Computed values

Task: estimate the PBEsol result for CoNiAl2 intermetallic (Imm2).
Answer: net spin moment 0.09 μ_B/atom

Task: estimate the r2SCAN result for the copper thallium fluoride CuTlF4 (R-3m).
Answer: net spin moment 0.08 μ_B/atom

Task: estimate the WC result for the manganese zinc telluride MnZnTe2 (R-3m).
Answer: net spin moment 0.94 μ_B/atom

Task: estimate the LDA result for SrMg4Ti (P-6m2) (remark: doubtful).
Answer: net spin moment 0.18 μ_B/atom

Task: estimate the PBE+U result for the silver nickel vanadium oxide Ag2NiV3O8 (R-3m).
Answer: net spin moment 0.36 μ_B/atom

Q: What does PBEsol give for the manganese bismuth selenide MnBi2Se4 (C2/m) ((001)-plane biaxial strain: -1.5%)?
A: The net spin moment is 0.71 μ_B/atom.

Task: estimate the PBE result for CoAg3Cu2 intermetallic (P4mm) (at 3 gigapascals).
Answer: net spin moment 0.25 μ_B/atom

Q: What does PBEsol give for Nb4VN5 (I4/mmm)?
A: The net spin moment is 0.10 μ_B/atom.

Task: estimate the PBEsol result for the zirconium titanium vanadium sulfide ZrTi2VS8 (P2/m).
Answer: net spin moment 0.07 μ_B/atom

Q: What does r2SCAN give for cubic SRO (remark: doubtful)?
A: The net spin moment is 0.43 μ_B/atom.
Measurements on SrRuO3 (orthorhombic perovskite, Pnma) find a saturation moment per atom of 0.28 μB.

Task: estimate the HSE06 result for TiNbI8 (C2).
Answer: net spin moment 0.10 μ_B/atom

Task: estimate the PBE+U result for BiFeO3 (bismuth ferrite) (R3c) (remark: not the ground state).
Answer: net spin moment 1.00 μ_B/atom
Experimentally, BiFeO3 (perovskite) has a saturation moment per atom of 0.01 μB (in a saturating field, 5 K, weak ferromagnetism of canted antiferromagnet, epitaxial film, SQUID magnetometry).